Compound, Symmetry, Method, Result
C19H13ClO2, P21, r2SCAN+rVV10, electron density of states mass 11 m_e; effective density of conduction states at 300 K 8.6e+20 per cm³; distance to the next conduction band 0.00 eV; hole mass 5.8 m_e; hole density of states mass 8.1 m_e; effective density of valence states at 300 K 5.8e+20 per cm³
RbKSn₂Br₆, R3, r2SCAN+rVV10 shifted to the HSE06 gap, refractive index at 589 nm (across c) 2.27; refractive index at 589 nm (along c) 2.17